{"compound": "O2(a) → 2 O(a) over Ru(10-15)", "method": "harmonic transition-state theory on r²SCAN+rVV10//rev-vdW-DF2", "remark": "the same calculation in rev-vdW-DF2 missed its lab check on barriers; it probably has a faster way to split", "log10 k_fwd (s⁻¹) at 200 °C": 12.8, "log10 k_fwd (s⁻¹) at 300 °C": 12.9, "log10 k_fwd (s⁻¹) at 400 °C": 12.9, "base-10 logarithm of the per-site reverse rate constant in s⁻¹ at 300 °C and unit coverages": -20.2, "base-10 logarithm of the reactive sticking coefficient at 300 °C": 0.0}